[r2SCAN on HSE06 geometries] monoclinic zirconia in No. 14, Zr_{i} defect, charge +3, spin 1/2, about C1 symmetry, nucleus: O with 4 Zr at 2.07 to 2.30 Å, 4.02 Å from the atom with the most spin (remark: in a test radical the isotropic part was over 25% off the all-electron value): ¹⁷O hyperfine coupling (Axx + Ayy + Azz)/3 = -1.88 MHz, electron–nuclear dipolar coupling constant T for ¹⁷O (A∥ = A_iso + 2T) = -2.21 MHz
[rev-vdW-DF2] the reaction N2H4* → 2 NH2* on Rh(111) precovered with 3.0 CH2CHCH2 per nm², 1.01 nm² cell (remark: this method missed its lab check on clean surfaces' barriers; any barrier to entering the layer is left out): TS energy vs. gas-phase reactant = -0.69 eV
[ωB97X-D3(BJ)] gas-phase reaction Hf(CH3O)3Cp + Si(OH)2(OSiH3)2 → Hf(OSi(OH)(OSiH3)2)(CH3O)3 + CpH, second reactant: a molecular model of a geminal silanol; surface modeled: silica: newly formed Hf–O bond distance in product 1 = 1.98 angstrom, Mayer bond order of the first product's new hafnium–oxygen bond = 0.87, first product's Hirshfeld charge on hafnium = 0.88 e, H-C bond length in the second product (bond formed by the reaction) = 1.11 angstrom, H–C Mayer bond order in the second product (new bond) = 0.92
[optB88-vdW//rev-vdW-DF2] the reaction SiH3SiH2SiH2* → SiH2SiH2* + SiH3* on Ru/Si-terminated CsCl-type RuSi(110) (remark: the same calculation in rev-vdW-DF2 missed its lab check; an adsorbate has partly split; the saddle has no imaginary mode on a rigid slab; an earlier saddle may be higher; further bonds break past the saddle): forward activation barrier from the adsorbed reactant = 1.23 eV
[HISS] wurtzite AlN in P63mc, Ge on N's site, net spin 2 μB at charge +3 and 3 μB at charge +2 (remark: one charge is never the lowest (negative U); a lower electronic state was found; such values missed their lab check): vertical optical emission energy, conduction band to defect, charge +3 before capture = 2.38 eV, vertical optical transition energy for electron ionization at q = +2 = 6.45 eV, Eem^vert (h⁺ capture, initial q = +2) = 0.17 eV, E_abs for hole photoemission to the valence band from q = +3 (vertical) = 4.24 eV
[DFT-r2SCAN] PdTeI in No. 131, r2SCAN lattice parameters and atomic positions (remark: without dispersion, so weakly bound layers or chains may lie too far apart): mean Fermi velocity vF = 8.78 ×10⁵ m/s
[HSE06 on r2SCAN geometries] non-crystalline In–Ga–Zn oxide with [In]:[Ga]:[Zn] = 5:1:3, O atom (bonded to 2 In and 1 Zn; to 2 In and 2 Zn without the defect; 2.40 Å from the defect) at an O vacancy (charge +2; the missing O was bonded to 3 In and 1 Zn; nearest metals In at 2.3 Å, In at 2.3 Å, Zn at 2.6 Å, In at 2.6 Å and In at 3.7 Å) (remark: such values missed their lab check; a learned potential made the glass): oxygen-17 quadrupolar coupling C_Q = 4.29 MHz
[DFT-PBEsol] copper, In_{Cu} defect (remark: this method missed its lab check): elastic dipole P, with Pij = P δij (positive for expansion of the host) = 9.9 eV